Lu₂Au in Pnma, No. 62 by DFT (r2SCAN) → bulk modulus K 80 GPa
Sc₆Co₁₆Si₇ in Fm3̄m, No. 225 by DFT (r2SCAN) → average Sc Bader charge 1.53 e, average Co Bader charge -0.50 e, average Si Bader charge -0.17 e
BaMg2RhIn in P4/mmm by DFT (r2SCAN) → reflectance (λ = 450 nm) 47 %, reflectance (λ = 550 nm) 44 %, reflectance (λ = 633 nm) 39 %, reflectance (λ = 650 nm) 38 %
Ca₃Pt₃Tl₂Pb in Amm2, No. 38 by DFT (r2SCAN) → ħω_p (intraband, unscreened) 3.79 eV, smallest principal value of unscreened ħω_p 3.67 eV, energy of the lowest plasmon mode 10.81 eV, localized surface plasmon resonance quality factor −ε1/ε2 at 633 nm 0.33, opaque-surface solar absorptance α_sol 40 %, luminous transmittance of a 10 nm thick film 28 %
PtSnTe in P213 by DFT (r2SCAN) → second-order elastic constant C11 206 GPa, second-order elastic constant C12 57.1 GPa, second-order elastic constant C44 53.3 GPa
SrYAuTe₂Se in Cmcm, No. 63 by r²SCAN+rVV10 → E_f -1.5 eV/atom
Ba₃PaF₁₀ in Cmcm, No. 63 by DFT (r2SCAN) → NN Pa–F separation 2.21 Å, NN Ba–F separation 2.63 Å
Y₂Ga₈Al in P4/mmm, No. 123 by DFT (r2SCAN) → calculated energy band gap 0.0 eV
LaCo₂PaO₆ in R3̄, No. 148 by r²SCAN+U → net magnetic moment μ 0.0 μB/atom
Mg₃Pd₂In₉ in Immm, No. 71 by DFT (r2SCAN) → width of the hyperbolic region 0.00 eV, mean imaginary dielectric constant ε₂ due to interband transitions at wavelengths of 800 to 2500 nm 64
DyPd2Sn in Fm-3m by DFT (r2SCAN) → reflectance (λ = 450 nm) 24 %, reflectance (λ = 550 nm) 54 %, reflectance (λ = 633 nm) 56 %, reflectance (λ = 650 nm) 58 %
Rb₃Mn₂SnF₉ in P3̄m1, No. 164, tin-119 Mössbauer spectra by DFT (r2SCAN) → Sn isomer shift relative to CaSnO₃ or SnO₂ 4.48 mm/s, quadrupole splitting ΔEQ of Sn 0.11 mm/s, Sn-site Vzz -1.33 ×10²¹ V/m², ηQ(Sn) 0.00
Rh₂CrGe in P4/mmm, No. 123 by DFT (r2SCAN) → net magnetic moment μ 0.0 μB/atom
Cs₂AuPS₄ in Pbcm, No. 57 by r²SCAN+rVV10 → atomic volume 30 Å3/atom
CaScPu₂O₈ in Pmmn, No. 59 by r²SCAN shifted to the HSE06 gap → a-axis refractive index at 589 nm 2.31, RI at 589 nm (along b) 2.08, refractive index nc at 589 nm 2.66
NaTlWCl₆ in P3̄1c, No. 163 by hybrid DFT (HSE06) → largest magnitude of the magnetisation integrated over one W-centred atomic sphere 1.22 μB